formula, space group, method, result
Zr3NiPd3As4, "Pm, No. 6", r²SCAN, PDOS(EF) of zirconium 4d orbitals per eV per atom of Zr 0.18; PDOS(EF) of nickel 3d orbitals per eV per atom of Ni 0.13; PDOS(EF) of palladium 4d orbitals per eV per atom of Pd 0.068; PDOS(EF) of arsenic 4s orbitals per eV per atom of As 0.003; PDOS(EF) of arsenic 4p orbitals per eV per atom of As 0.066
MgRh2B, "Pmma, No. 51", r²SCAN, PDOS(EF) of rhodium 4d orbitals per eV per atom of Rh 0.40; PDOS(EF) of boron 2p orbitals per eV per atom of B 0.16
Zr2Ta3Ge4, "P21/c, No. 14", r²SCAN, PDOS(EF) of zirconium 4d orbitals per eV per atom of Zr 0.48; PDOS(EF) of tantalum 5d orbitals per eV per atom of Ta 0.50; PDOS(EF) of germanium 4s orbitals per eV per atom of Ge 0.007; PDOS(EF) of germanium 4p orbitals per eV per atom of Ge 0.089
Y6Sc2Al, "P42/mnm, No. 136", r²SCAN, PDOS(EF) of yttrium 4d orbitals per eV per atom of Y 0.92; PDOS(EF) of scandium 3d orbitals per eV per atom of Sc 0.97; PDOS(EF) of aluminum 3p orbitals per eV per atom of Al 0.36
Mn2WGa, Fm-3m, r²SCAN, PDOS(EF) of manganese 3d orbitals per eV per atom of Mn 0.42; PDOS(EF) of tungsten 5d orbitals per eV per atom of W 0.39; PDOS(EF) of gallium 4s orbitals per eV per atom of Ga 0.034; PDOS(EF) of gallium 4p orbitals per eV per atom of Ga 0.13
La2NiIrB2N2, "P-4m2, No. 115", r²SCAN, PDOS(EF) of lanthanum 5d orbitals per eV per atom of La 0.38; PDOS(EF) of lanthanum 4f orbitals per eV per atom of La 0.071; PDOS(EF) of nickel 3d orbitals per eV per atom of Ni 0.22; PDOS(EF) of iridium 5d orbitals per eV per atom of Ir 0.28; PDOS(EF) of boron 2p orbitals per eV per atom of B 0.11; PDOS(EF) of nitrogen 2p orbitals per eV per atom of N 0.080
TiCuAuIn, F-43m, r²SCAN, PDOS(EF) of titanium 3d orbitals per eV per atom of Ti 1.14; PDOS(EF) of copper 3d orbitals per eV per atom of Cu 0.052; PDOS(EF) of gold 5d orbitals per eV per atom of Au 0.11; PDOS(EF) of indium 5s orbitals per eV per atom of In 0.012; PDOS(EF) of indium 5p orbitals per eV per atom of In 0.18
Pd4Cu5Si, "P-1, No. 2", r²SCAN, PDOS(EF) of palladium 4d orbitals per eV per atom of Pd 0.18; PDOS(EF) of copper 3d orbitals per eV per atom of Cu 0.11; PDOS(EF) of silicon 3p orbitals per eV per atom of Si 0.37
Ca3Pt3Ge, "C2/m, No. 12", r²SCAN, PDOS(EF) of calcium 3d orbitals per eV per atom of Ca 0.23; PDOS(EF) of platinum 5d orbitals per eV per atom of Pt 0.21; PDOS(EF) of germanium 4s orbitals per eV per atom of Ge 0.065; PDOS(EF) of germanium 4p orbitals per eV per atom of Ge 0.58
ScNiRu2C, "P4/mmm, No. 123", r²SCAN, PDOS(EF) of scandium 3d orbitals per eV per atom of Sc 0.034; PDOS(EF) of nickel 3d orbitals per eV per atom of Ni 0.29; PDOS(EF) of ruthenium 4d orbitals per eV per atom of Ru 0.40; PDOS(EF) of carbon 2p orbitals per eV per atom of C 0.065
TiAuSn, "P63mc, No. 186", r²SCAN, PDOS(EF) of titanium 3d orbitals per eV per atom of Ti 0.67; PDOS(EF) of gold 5d orbitals per eV per atom of Au 0.046; PDOS(EF) of tin 5s orbitals per eV per atom of Sn 0.010; PDOS(EF) of tin 5p orbitals per eV per atom of Sn 0.073
Ta2NbGe, Cmcm, r²SCAN, PDOS(EF) of tantalum 5d orbitals per eV per atom of Ta 0.56; PDOS(EF) of niobium 4d orbitals per eV per atom of Nb 0.52; PDOS(EF) of germanium 4s orbitals per eV per atom of Ge 0.008; PDOS(EF) of germanium 4p orbitals per eV per atom of Ge 0.060